DFT results

crystal, space group, case, functional, second-order elastic constant C44 [GPa], VRH Poisson's ratio, longitudinal wave speed c_L in a polycrystal [km/s], v_t (polycrystal) [km/s], θ_D^el [K]
SrZrP2O8, P-3m1, -, MACE-MPA-0+D3(BJ) (machine-learned potential), 46.44, 0.284, 5.688, 3.124, 426.6
SnZn3, Pm-3m, on the lattice of SnNi3, PBEsol, 52.31, 0.391, 6.193, 2.624, 381.2